DFT results

formula & case & theory & remark & ΔE relative to wurtzite [meV per formula unit] \\
\hline
rock salt Zn0.67Mg0.33O with Si on 4.17% of the cation sites and compensating vacancies on 4.17% of the cation sites & stress-free, one quasi-random Zn28Mg16Si2O48 cell & DFT (LDA) & the same calculation in r2SCAN+rVV10 missed its lab check & -2.0 \\